Simulation summary

LiHoO2 (lithium holmium oxide) (space group I4_1/amd); r²SCAN (remark: 4f levels left out); calculated band gap: 4.94 eV
NaZnP (sodium zinc phosphide) (space group P4/nmm); HSE; calculated band gap: 1.75 eV
BaSmFe2O5 (space group P4/mmm); r²SCAN linear response, Monte Carlo; Néel temperature by linear response: 562 K
NaLiCrO4 (sodium lithium chromium oxide) (space group Imma); r²SCAN; density: 3.13 g/cm³; energy above competing phases: 51 meV/atom; cohesive energy: 4.55 eV/atom
RbBeAs (rubidium beryllium arsenide) (space group P6_3/mmc); r²SCAN+rVV10; net moment: 0.00 μB/atom
KLiCrO4 (space group I222); r²SCAN; energy of formation: -2.08 eV/atom
potassium hexafluoroantimonate (KSbF6) (space group F-43m); PBE0; calculated least direct gap: 8.78 eV; density: 2.77 g/cm³; energy above competing phases: 56 meV/atom; vs lab value: KSbF6 (cubic, Ia-3): density = 3.457 g/cm³
Al1 Cr1 H2 O4 (space group Pmc2_1); GGA-PBE; net moment: 0.00 μB/atom